Calculated properties

The Si_B–Mg_B complex in c-boron nitride (charge 0, atom: Mg with 4 N at 1.80 to 1.85 Å, part of the defect) was studied in r2SCAN ΔSCF (remark: such values missed their lab check, which had only other elements; the frozen core may make Mg's shifts 10 to 20% too large), where its Mg 2p core-level binding energy shift relative to substitutional Mg on the B site in charge state -1 equals 0.83 eV, its initial-state contribution to the Mg 2p core-level shift relative to substitutional Mg on the B site in charge state -1 equals 0.83 eV and its final-state screening term in ΔEB(Mg 2p) relative to Mg_B(q = -1) equals 0.00 eV.